First-principles data

Calculations on Ti3Mo5 in Cmmm with optB88-vdW (remark: doubtful: it includes the strain energy of another functional's geometry) yield a formation energy per atom of -0.11 eV/atom.
With r2SCAN meta-GGA, we obtain for Gd$_{3}$NbO$_{7}$ in #20 (remark: doubtful: it includes the strain energy of another functional's geometry) a formation energy per atom of -3.61 eV/atom.
Calculations on AgAlSe$_{2}$ in #38 with DFT (PBEsol) yield a formation energy per atom of -0.44 eV/atom.
Calculations on CoPdSn$_{2}$ in #164 with vdW-DF yield a formation energy per atom of -0.10 eV/atom.
Calculations on Rb$_{2}$PdBrCl$_{2}$I in #38 with WC (remark: doubtful: it includes the strain energy of another functional's geometry) yield a formation energy per atom of -1.31 eV/atom.
With r2SCAN+D3(BJ), we obtain for Zr$_{2}$Pt$_{2}$Se$_{5}$Te$_{3}$ in #156 (remark: doubtful: it includes the strain energy of another functional's geometry) a formation energy per atom of -0.93 eV/atom.
Calculations on CaAg$_{6}$Sb$_{2}$ in #123 with r2SCAN meta-GGA yield a formation energy per atom of -0.19 eV/atom.
With DFT (PBEsol), we obtain for Tl$_{3}$SbF$_{6}$ in #146 a formation energy per atom of -1.94 eV/atom.
With DFT-LDA, we obtain for Ni3In2Sn3 in R-3m a formation energy per atom of 0.22 eV/atom.
Calculations on LaOs$_{2}$Cd$_{2}$C in #123 with PET-OMAD-S (machine-learned potential) yield a formation energy per atom of 0.12 eV/atom.
With r2SCAN+D3(BJ), we obtain for PtSn$_{2}$Ta$_{2}$S$_{10}$ in #164 a formation energy per atom of -0.82 eV/atom.
With HSE06 hybrid DFT, we obtain for Hf$_{4}$Fe$_{3}$Co in #123 (remark: doubtful: the cell isn't fully relaxed) a formation energy per atom of -0.10 eV/atom.
With r2SCAN meta-GGA, we obtain for NiAg$_{8}$ in #139 a formation energy per atom of 0.09 eV/atom.
With r2SCAN+rVV10, we obtain for PtZrSnSe$_{6}$ in #149 a formation energy per atom of -0.74 eV/atom.
Calculations on CoPdAs in #129 with HSE06 hybrid DFT (remark: doubtful: it includes the strain energy of another functional's geometry) yield a formation energy per atom of -0.28 eV/atom.
Calculations on Sr$_{3}$Ag$_{2}$Zn$_{2}$Sb$_{4}$ in #164 with SOGGA yield a formation energy per atom of -0.58 eV/atom.
With PET-MAD-S 1.6 (machine-learned potential), we obtain for Ba$_{3}$Ag$_{2}$Sb$_{4}$ in #12 a formation energy per atom of -0.87 eV/atom.
With DFT (PBEsol), we obtain for TaRh in #51 a formation energy per atom of -0.44 eV/atom.
With PET-OMat-S (machine-learned potential), we obtain for WIrCo2 in Cmcm a formation energy per atom of -0.21 eV/atom.
With PET-OMat-S (machine-learned potential), we obtain for Cd$_{7}$Cu in #69 a formation energy per atom of 0.05 eV/atom.
Calculations on YHf$_{3}$N$_{4}$ in #194 with r2SCAN+SOC yield a formation energy per atom of -1.91 eV/atom.
Calculations on Ti$_{3}$VC$_{2}$P$_{2}$ in #164 with DFT-LDA (remark: doubtful: it includes the strain energy of another functional's geometry) yield a formation energy per atom of -1.07 eV/atom.
With r2SCAN meta-GGA, we obtain for ordered Zr$_{0.5}$Ti$_{0.5}$Pd in #123 a formation energy per atom of -0.58 eV/atom.
With PET-OMat-S (machine-learned potential), we obtain for Y8AsP3Sb4 in I4/mmm a formation energy per atom of -1.30 eV/atom.